First-principles data

At the DFT-r2SCAN level, Mn2Ir5AlB2 (P4/mbm) shows a heat of formation of -0.57 eV atom⁻¹.

According to r²SCAN+U, BiMn2OsO8 (Cmmm) has a first-neighbor distance r(Os–O) of 1.86 Å, a first-neighbor distance r(Mn–O) of 1.94 Å and a first-neighbor distance r(Bi–O) of 2.09 Å.

According to r²SCAN+rVV10, C24H40N2O12 (P-1) has an electron effective mass at 6° from the a axis of 21 m_e and a me* at 18° from b of 39 m_e.

At the r²SCAN+U level, V3O5F (Pm) shows a DOS effective mass md* of the conduction band of 2.6 m_e, a NC (300 K) of 1.1e+20 cm^-3, an energy offset of the next same-spin conduction band of 0.04 eV, an energy of the opposite-spin conduction band minimum above the CBM of 1.02 eV, a hole effective mass of 3.3 m_e and a mdh* of 3.6 m_e.

At the DFT-r2SCAN level, Ru4Si3 (Pnma) shows a shear modulus of 115 GPa, an elastic modulus (E) of 300 GPa, a Poisson ratio of 0.30, a density of 9.13 g/cc, a bulk modulus of 245 GPa and a universal anisotropy index (5G_V/GR + KV/KR − 6) of 0.48.

At the DFT-r2SCAN level, TiSnO4 (Cmmm) shows a B0 of 221 GPa.

According to DFT-r2SCAN, SrLa(BO3)2 (C2/c) has a relative change in magnetic moment per unit volumetric strain, (dM/M)/(dV/V) of 0.40 and a bulk modulus of 66.0 GPa.

According to DFT-r2SCAN, Y2Ru3RhSi4 (P-4m2) has a bulk resistivity times mean free path along the axis where the product is largest of 17.3 ×10⁻¹⁶ Ω m².

At the DFT-r2SCAN level, Th5Sn4 (P6_3/mcm) shows a DOS(EF) of 0.67 per eV per atom.

At the r²SCAN+rVV10 level, C24H16Cl2CuN2O4 (P-1) shows a mh* along [1−10] of 17 m_e.

According to r²SCAN+rVV10, Li4TlBr5 (P3m1) has a first-neighbor distance r(Li–Br) of 2.51 Å and a first-neighbor distance r(Tl–Br) of 3.06 Å.

At the r²SCAN+U level, NiSnF4 (P-1) shows a net spin moment of 0.00 μB/atom.

According to DFT-r2SCAN, RbSiH3 (P2_1/m) has an energy above the convex hull of 42 meV per atom, a cohesive energy of the solid of 2.67 eV atom⁻¹ and a density of 2.11 g/cc.

At the DFT-r2SCAN level, alpha-Zr (P63/mmc) shows a heat of formation of 0.01 eV atom⁻¹.

According to r²SCAN+U, Li4Mn3Cr(PO4)4 (Pm) has a DOS effective mass md* of the conduction band of 5.0 m_e, a NC (300 K) of 2.8e+20 cm^-3, an energy offset of the next same-spin conduction band of 0.68 eV, an energy of the opposite-spin conduction band minimum above the CBM of 0.66 eV, a hole effective mass of 3.4 m_e and a mdh* of 4.9 m_e.

At the DFT-r2SCAN level, Sc3Zr3CuTe2 (P-62m) shows an electric field gradient Vzz at Sc of -3.79 ×10²¹ V/m², a ηQ(Sc) of 0.48, an absolute value of eQV_zz/h at the scandium nucleus of 20.2 MHz, a highest zero-field quadrupole resonance frequency of the Sc nuclei of 4.22 MHz, an electric field gradient Vzz at Zr of 4.49 ×10²¹ V/m² and a ηQ(Zr) of 0.46.